Simulation summary

formula & system & functional & shortest Si–O distance among the neighbors of Si and of its initial site [Å] & longitudinal spring constant between silicon and its nearest oxygen atom among the neighbors of its relaxed and initial positions [eV/Å²] & 2nd shortest Si–O distance, counting neighbors of Si and of its unrelaxed position [Å] & Si–O bond-stretching force constant k (2nd closest O among the neighbours of Si and of its original site) [eV/Å²] & d(Si–O) for the 3rd closest O neighboring Si or its starting site [Å] & longitudinal spring constant between silicon and its 3rd nearest oxygen atom among the neighbors of its relaxed and initial positions [eV/Å²] \\
\hline
monoclinic ZrO$_2$ & Si$_\text{Zr}$, charge-neutral defect, Si displaced from the lattice site after relaxation & HSE & 1.64 & 20.0 & 1.65 & 18.7 & 1.68 & 14.5 \\